DFT results

AgCu2Ir (P4/mmm, no. 123), at 10 GPa; DFT (LDA); volume: 12.5 Å³ per atom
Mg4SeTe3 (R3m, no. 160), -2.4% biaxial strain in the (0001) plane, other dimensions held; DFT-PBEsol; lowest optical phonon at the zone centre (negative if imaginary): 23.85 cm⁻¹; mean electronic relative permittivity: 5.493; long-wavelength refractive index (mean over directions): 2.344; birefringence (extraordinary less ordinary index): 0.003